Simulation summary

SnTaBa2O6 (No. 225) by DFT (r2SCAN) -> formation energy from the elements -2.77 eV atom⁻¹